{"compound": "gallium(II) sulfide", "system": "isolated sheet", "method": "RPBE", "IP [eV]": 6.15}
{"compound": "Cr2I2ClBr3", "system": "isolated sheet, under an in-plane biaxial strain of +1%", "method": "GGA-PBE", "remark": "doubtful", "IP [eV]": 6.26}
{"compound": "Ge2SbAlS5", "system": "sheet, +1.6% biaxial strain in its plane", "method": "GGA-PBEsol", "remark": "doubtful", "IP [eV]": 5.07}
{"compound": "SnGeBi4Se8", "system": "sheet", "method": "HSE", "remark": "doubtful", "IP [eV]": 5.93}
{"compound": "germanium selenide", "system": "isolated sheet, uniaxial strain of -1.6% in the sheet plane, transverse to the shortest primitive vector", "method": "GGA-PBE", "remark": "doubtful", "IP [eV]": 6.01}
{"compound": "boron nitride", "system": "isolated sheet, under an in-plane biaxial strain of +1.5%", "method": "HSE06@PBE", "IP [eV]": 6.68}
{"compound": "ScFeCl6", "system": "isolated sheet, under an in-plane biaxial strain of -1%", "method": "HSE", "IP [eV]": 8.69}
{"compound": "tungsten disulfide", "system": "isolated sheet", "method": "r²SCAN", "IP [eV]": 5.91}